Computed values

- CsScPuBr6 (P312): r²SCAN+U absolute difference between majority- and minority-spin VBM energies 3.65 eV, energy of the other spin channel's band edge above the conduction band minimum 0.39 eV
- SmCo2B2 (I4/mmm): r²SCAN Sm 5d orbital occupancy per atom 2.1, normalized first moment of the occupied Sm 5d projected density of states about E_F -3.08 eV, Co 3d orbital occupancy per atom 7.8, normalized first moment of the occupied Co 3d projected density of states about E_F -2.39 eV, B 2p orbital occupancy per atom 2.5, normalized first moment of the occupied B 2p projected density of states about E_F -3.45 eV
- ScTiCu4In2 (P4/mmm): r²SCAN volume 15.5 Å^3/atom
- LiLa4RhO8 (Cmmm): r²SCAN electric field gradient V_zz at Li 0.42 ×10²¹ V/m², quadrupole asymmetry parameter for lithium 0.00, magnitude of e²qQ/h at the Li site 0.401 MHz, highest NQR transition frequency for Li 0.201 MHz, electric field gradient V_zz at Rh 13.9 ×10²¹ V/m², quadrupole asymmetry parameter for rhodium 0.19
- MgV2Rh9 (P4/mmm): r²SCAN shear modulus 129 GPa, modulus of elasticity in tension 327 GPa, transverse contraction ratio 0.27, crystallographic density D_x 10.6 g cm⁻³, bulk modulus B 239 GPa, universal anisotropy index A^U 0.44
- YTa6Cl18 (R-3): HSE06 calculated minimum vertical gap between the valence and conduction bands 1.84 eV, calculated band gap with SOC 0.62 eV
- In2CrTiF8 (P-1): r²SCAN+U+rVV10 B/G 1.77, longitudinal elastic wave velocity (v_l) 3.96 km/s, shear wave velocity 2.25 km/s, v_m 2.50 km/s, Debye temperature (Θ_D) 307 K, minimum phonon thermal conductivity 0.80 W m-1 K-1
- Ba3CaCuSi6O17 (Ama2): r²SCAN+U formation energy from the elements -3.12 eV per atom
- BaCeNiSe4 (P2_1/m): r²SCAN+rVV10 shortest Ni–Se bond length 2.33 Å, shortest Ce–Se bond length 2.93 Å, shortest Ba–Se bond length 3.24 Å
- Mg2HfSnO6 (R3): r²SCAN shortest Hf–O bond length 2.03 Å, shortest Sn–O bond length 2.03 Å, shortest Mg–O bond length 2.04 Å
- SrAu4Sn12 (Im-3): r²SCAN interband part of Im ε(ω) at a photon energy of 3 eV 15, interband part of Im ε(ω) at a photon energy of 5 eV 4.5
- Ca6Si2N (Fm-3m): r²SCAN electric field gradient V_zz at Ca -2.68 ×10²¹ V/m², quadrupole asymmetry parameter for calcium 0.00, magnitude of e²qQ/h at the Ca site 2.64 MHz, highest NQR transition frequency for Ca 0.566 MHz, electric field gradient V_zz at Si 0.00 ×10²¹ V/m², electric field gradient V_zz at N 0.00 ×10²¹ V/m²